{"compound": "hexagonal lanthana", "space_group": "P-3m1", "system": "La monovacancy (V_{La}), charge 0, spin 1/2, about C1 symmetry, nucleus: La with 7 O at 2.27 to 2.93 Å, 4.74 Å from the atom with the most spin", "method": "PBEsol on HSE06 geometries", "remark": "a lower, rearranged state exists; the state is in doubt; the isotropic part lacks core polarization", "isotropic ¹³⁹La hyperfine coupling a [MHz]": 5.14, "axial ¹³⁹La hyperfine coupling b (A∥ = a + 2b) [MHz]": 1.65}